Simulation summary

At the r2SCAN meta-GGA level, the H_i-V_Ge associate in quartz-type GeO2 (remark: v_Ge–H_i(+1) can rearrange into a lower defect; v_Ge–H_i can rearrange into a lower defect) shows a (0/+1) thermodynamic transition level above the valence band edge of 1.38 eV.

According to DD-RSH-CAM, an Al_Be center in Ag2BeSiSe4 in I-4 has a (0/+1) thermodynamic transition level above the valence band edge of 2.87 eV and a (0/+1) thermodynamic transition level below the conduction band edge of 0.03 eV.